Electrons in geikielite (MgTiO3) (space group R-3) was studied in r2SCAN + spin-orbit coupling (remark: The electrons are so heavy that they may hop rather than move in bands, which the calculation assumes), where its Seebeck coefficient at 300 K (doping 1e+18 per cm³) equals -827 μV/K, its Seebeck coefficient at 300 K (doping 1e+19 per cm³) equals -629 μV/K, its Seebeck coefficient at 300 K (doping 1e+20 per cm³) equals -430 μV/K and its Seebeck coefficient at 300 K (doping 1e+21 per cm³) equals -232 μV/K.